DFT results

crystal	space group	method	HSE06 mean hole effective mass mh* [m_e]
Cd3TeS2	Fdd2	HSE06 with spin-orbit coupling where it matters, averaged at 300 K, over all directions	0.83
CaCdAsF	P4/nmm	HSE06 with spin-orbit coupling where it matters, averaged at 300 K, over all directions	0.60